DFT results

When the indium chromium nickel selenide InCr<sub>4</sub>NiSe<sub>8</sub> (space group F-43m) is calculated with MACE-MPA-0 (machine-learned potential) (remark: without LO-TO splitting), the highest Γ-point phonon frequency is 266 1/cm.
When the Mn-Co-Ni compound Mn<sub>2</sub>CoNi<sub>3</sub> (space group Cmmm) is calculated with GGA-PBEsol, the electronic density of states near the Fermi level (within about 0.2 eV) is 1.202 states/eV per atom, the spin polarisation near the Fermi level is 35.24 % and the largest single-site spin moment (m<sub>max</sub>) is 2.732 μ_B.
We ran HSE on Fe5B2 (space group Cmmm) (remark: doubtful: it includes the strain energy of another functional's geometry) and found that its enthalpy of formation is -0.09 eV/atom.
We ran HSE06+D3(BJ) on C<sub>2</sub>N<sub>2</sub>Te<sub>3</sub> (space group Pnma) and found that its lowest q = 0 optical phonon frequency ν<sub>opt</sub> (minus sign if imaginary) is 25.85 1/cm.
We ran HSE on the zirconium iridium nickel silicide Zr<sub>2</sub>IrNi<sub>3</sub>Si<sub>4</sub> (space group P-4m2) and found that its calculated band gap E<sub>g</sub> is 0.00 eV.
When NaPtO<sub>6</sub>I (space group P312) is calculated with r²SCAN, the enthalpy of formation is -0.84 eV/atom.
When Lu2ScAlO6 (space group C2/m) (-3% uniaxial strain along [010]) is calculated with r²SCAN (remark: without LO-TO splitting), the highest Γ-point phonon frequency is 769 1/cm.
We ran HSE on Ru3Si2B2 (space group Cmmm) and found that its lowest q = 0 optical phonon frequency ν<sub>opt</sub> (minus sign if imaginary) is -110.1 1/cm.